When La3InO6 (Cmc21) is calculated with DFT (r2SCAN), the largest eigenvalue of κ_lat (r2SCAN, phonon BTE, T = 300 K) is 3.88 W m-1 K-1.

We ran DFT (r2SCAN) on In2TiO5 (Pnma) and found that its largest eigenvalue of κ_lat (r2SCAN, phonon BTE, T = 300 K) is 5.90 W m-1 K-1.

We ran r²SCAN+rVV10 on In2AlAs3 (I-4m2) and found that its largest eigenvalue of κ_lat (r2SCAN, phonon BTE, T = 300 K) is 20.22 W m-1 K-1 and its increase in lattice thermal conductivity on isotopic purification at 300 K (dispersion-corrected r2SCAN) is 0.14 %.

When CsNdZnTe3 (Cmcm) (temperature: 300) is calculated with r²SCAN+rVV10, the largest eigenvalue of κ_lat (r2SCAN, phonon BTE, T = 300 K) is 1.52 W m-1 K-1, the average lattice thermal conductivity κ_L at 300 K without isotope scattering (Boltzmann transport equation, r2SCAN) is 0.94 W m-1 K-1, the 4ph scattering rate Γ_4ph normalised by the total rate for heat-carrying modes at 300 K (BTE with r2SCAN force constants) is 11.6 %, the κ-weighted median phonon MFP (r2SCAN, BTE, 300 K) is 12.1 nm, the a-axis lattice thermal conductivity at 300 K (r2SCAN, phonon BTE) is 1.52 W m-1 K-1 and the b-axis κ_l at T = 300 K obtained by solving the BTE with the r²SCAN functional is 0.40 W m-1 K-1.

When CuGaSnSe4 (I-4) is calculated with DFT (r2SCAN), the largest eigenvalue of κ_lat (r2SCAN, phonon BTE, T = 300 K) is 6.07 W m-1 K-1.

We ran DFT (r2SCAN) on TiGeO4 (Cmmm) and found that its largest eigenvalue of κ_lat (r2SCAN, phonon BTE, T = 300 K) is 27.53 W m-1 K-1.

We ran DFT (r2SCAN) on beta-NaFeO2-type LGSe and found that its largest eigenvalue of κ_lat (r2SCAN, phonon BTE, T = 300 K) is 8.50 W m-1 K-1.

When CaBr4 (P-1) is calculated with DFT (r2SCAN), the largest eigenvalue of κ_lat (r2SCAN, phonon BTE, T = 300 K) is 1.01 W m-1 K-1 and the κ_L(isotopically pure)/κ_L(natural) − 1 (r2SCAN, 300 K) is 0.22 %.